CaHfO3 in Ima2
functional: HSE06
net spin moment: 0.0 Bohr magnetons per atom